Simulation summary

Within HSE06 on r2SCAN geometries, an O atom (bonded to 1 In, 1 Ga and 1 Zn; 3.62 Å from the defect) at an O vacancy (charge +2; the missing O was bonded to 2 In and 1 Zn; nearest metals Zn at 2.2 Å, In at 2.3 Å, In at 2.4 Å, Zn at 2.7 Å and In at 3.0 Å) in amorphous InGaZnO_x (In/Ga/Zn molar ratio 3/1/2) (remark: such values missed their lab check; a learned potential made the glass; includes a lasting rearrangement of the glass) is found to have a ¹⁷O quadrupole coupling C_Q (eQV_zz/h) of 5.42 MHz.